Calculated properties

crystal	symmetry	method	remark	result
MgCd₃SeTe₃	P3m1, #156	PBEsol	-	E_form -0.5 eV/atom
AgPt₂Cu	Pmmm, #47	r2SCAN	-	mean density of states in a window of roughly ±0.2 eV centred on EF 0.735 states/eV per atom; Fermi-surface average of vF 4.505 10⁵ m/s; arithmetic mean of the Voigt and Reuss shear moduli 39.89 GPa; aggregate Young's modulus Y (VRH) 111.8 GPa; Hill-averaged Poisson ratio 0.401; longitudinal sound speed in the polycrystalline material 3.921 km s⁻¹
ordered ZnS₀.₇₅Se₀.₂₅	Pmn2₁, #31	PET-OMat-S (machine-learned potential)	without LO-TO splitting	highest optical phonon frequency at Γ 313 cm⁻¹
CrAu₃	Pm3̄m, #221	PBEsol	-	cell volume per atom 17 Å3/atom